DFT results

| Formula | Symmetry | Functional | Remark | K/μ | Longitudinal sound velocity [km/s] | Shear sound velocity [km/s] | Debye sound velocity vD [km/s] | Debye temperature [K] | Glass limit of κ_lat [W/(m K)] |
|---|---|---|---|---|---|---|---|---|---|
| Cs₂Cu₃F₁₂Hf | R3̄m | r²SCAN | - | 2.02 | 3.71 | 2.03 | 2.26 | 263 | 0.66 |
| AsLa₄PS₂ | P2/m | r2SCAN+rVV10 | metallic, and in good metals electrons carry most of the heat | 1.74 | 5.03 | 2.87 | 3.19 | 317 | 0.67 |
| CaHf₂Zn₉ | R3̄m | r²SCAN | metallic, and in good metals electrons carry most of the heat | 1.69 | 4.57 | 2.63 | 2.92 | 342 | 0.85 |
| GaY₄Zn₃ | R3̄m | r²SCAN | metallic, and in good metals electrons carry most of the heat | 1.61 | 4.64 | 2.70 | 3.00 | 315 | 0.70 |
| Ca5Au2Ga | I4/mcm | r²SCAN | metallic, and in good metals electrons carry most of the heat | 2.22 | 3.55 | 1.89 | 2.11 | 206 | 0.44 |
| Mg3GaSn4 | Pmmm | r²SCAN | metallic, and in good metals electrons carry most of the heat | 5.89 | 3.38 | 1.26 | 1.43 | 149 | 0.40 |
| BaGa₄O₈Sr | P3̄1m | r²SCAN | - | 2.46 | 5.51 | 2.83 | 3.17 | 386 | 1.0 |
| cubic langbeinite Cd₂O₁₂Rb₂S₃ | - | r²SCAN | - | 1.68 | 4.07 | 2.35 | 2.60 | 316 | 0.81 |